Simulation summary

rev-vdW-DF2//r2SCAN+rVV10 gives the reaction MoOF4 → MoOF3* + F* at a full inhibitor layer of aniline (bound by aniline → C6H6N* + ½ H2; 2.6 per nm²) on Mo(110) (clean surface) (1.54 nm² supercell) (remark: not checked against measurements; the inhibitors move aside, over an unknown barrier; the top may be a constrained point on the way into the layer) a ΔE‡ relative to the separated reactants of -0.13 eV.

optB88-vdW//r2SCAN+rVV10 predicts that the reaction Mo(PhEt)2 → C16H19Mo* + H* (by C-H scission; Mo(PhEt)2 = bis(ethylbenzene)molybdenum) at a full inhibitor layer of aniline (bound by aniline → C6H6N* + ½ H2; 2.0 per nm²) on W(110) (clean surface) (1.48 nm² supercell) (remark: not checked against measurements; a structure isn't fully relaxed) has a ΔE‡ relative to the separated reactants of -0.76 eV, a transition-state destabilization by the inhibitor (positive if raised), inhibited minus uninhibited surface at their respective best sites of 2.13 eV and a reaction energy from the separated reactants to the adsorbed products of -1.43 eV.

optB88-vdW//r2SCAN+rVV10 gives the reaction O-H* + MoCl5 → O-MoCl4* + HCl at a full inhibitor layer of trimethoxy(propyl)silane (bound by Si(nPr)(OMe)3 + H* → SiC5H13O2* + CH4O; 1.8 per nm²), less one molecule per cell, on TiN(111) terminated by a full O overlayer where the next N plane would sit, with one H per three O (1.62 nm² supercell) (remark: not checked against measurements) a ΔE‡ relative to the separated reactants of -1.45 eV, a transition-state destabilization by the inhibitor (positive if raised), inhibited minus uninhibited surface at their respective best sites of -0.41 eV, a reaction energy from the separated reactants to the adsorbed products of -1.53 eV and a reaction energy between isolated reactants and isolated products of -0.76 eV.

rev-vdW-DF2//r2SCAN+rVV10 gives the reaction [CH3O3S]* + Ru(EtCp)2 → EtCp* + [CH3O3S]Ru(EtCp) (Ru(EtCp)2 = bis(ethylcyclopentadienyl)ruthenium) at a full inhibitor layer of methanesulfonic acid (bound by MeSO3H + OH* → CH3SO3* + H2O; 3.4 per nm²) on amorphous SiO2 surface bearing 4.1 OH groups per nm² (1.45 nm² supercell) (remark: not checked against measurements; from a constrained structure, not a true saddle; one patch of a glass that a learned potential made; the constraint may raise the top; the slab has a lower form) a ΔE‡ relative to the separated reactants of 2.94 eV and a reaction barrier from the adsorbed state of 3.63 eV.

r2SCAN+rVV10 gives the reaction O-[C4H12NSi]* + HfI4 → O-HfI3* + [C4H12NSi]I at a full inhibitor layer of bis(dimethylamino)dimethylsilane (bound by SiMe2(NMe2)2 + H* → SiC4H12N* + C2H7N; 1.7 per nm²), less one molecule per cell, on amorphous HfO2 surface bearing 6.7 OH groups per nm² (1.19 nm² supercell) (remark: not checked against measurements; one patch of a glass that a learned potential made) a ΔE‡ relative to the separated reactants of 0.16 eV, a reaction barrier from the adsorbed state of 1.48 eV, a reaction energy from the separated reactants to the adsorbed products of -0.78 eV and a reaction energy between isolated reactants and isolated products of 0.13 eV.

optB88-vdW//r2SCAN+rVV10 predicts that the reaction Mo(CO)6 → Mo(CO)5* + CO* on Pt(111) (clean surface) (1.07 nm² supercell) (remark: r2SCAN+rVV10 missed its lab check on barriers; its electronic state is in doubt) has a ΔE‡ relative to the separated reactants of -2.05 eV.

r2SCAN on r2SCAN+rVV10 geometries gives the reaction Al-N + H2O → Al-OH + H-N of one molecule with one Al-N bond in Al3O3N (amorphous) (one site selected for low TS energy, d(Al–N) = 1.87 Å, attacked Al with 3 O and 1 N neighbors, leaving N with 4 Al, ∠Al–N–Al = 87°, 116°, 129° from the attacked bond) (remark: barely checked against measurements; a learned potential made the glass; other bonds change too; probably about 0.2 eV too low, to judge by coupled cluster on molecules; the search is unsure in glasses with a metal; the attacked bond doesn't fully break) a ΔE‡ (relative to the separated gas molecule and glass) of 0.56 eV.

optB88-vdW//r2SCAN+rVV10 predicts that the reaction O-H* + Ru(tmm)(CO)3 → O-Ru(CO)3(tmm·H)* (Ru(tmm)(CO)3 = tricarbonyl(trimethylenemethane)ruthenium) at a full inhibitor layer of bis(dimethylamino)dimethylsilane (bound by SiMe2(NMe2)2 + H* → SiC4H12N* + C2H7N; 2.0 per nm²), less one molecule per cell, on β-Si3N4(0001) with 6.0 OH and 6.0 NH per nm² (1.50 nm² cell) (remark: not checked against measurements; the slab has a lower form) has a ΔE‡ relative to the separated reactants of 0.46 eV, a reaction barrier from the adsorbed state of 1.38 eV, a transition-state destabilization by the inhibitor (positive if raised), inhibited minus uninhibited surface at their respective best sites of -0.22 eV and a reaction energy from the separated reactants to the adsorbed products of -0.70 eV.